Formula	Space group	Method	Theoretical smallest direct gap [eV]	Theoretical E_gap with SO coupling [eV]
monoclinic Cd2(SO4)(OH)2	P21/c	HSE06 hybrid DFT	4.86	4.70